Calculations on HfCl4 on a-HfO2 with 6.7 F per nm² (molecularly adsorbed at 0.84 per nm²) with r2SCAN+rVV10 (remark: one small patch, and a learned potential made the glass; the surface is metastable, as it has a lower form; a bond of the surface opens) yield a shortest bond from adsorbate Cl to surface Hf of 2.67 Å, a shortest bond from adsorbate Hf to surface F of 2.15 Å and a largest change in Hf-Cl bond length on adsorption of 0.246 Å.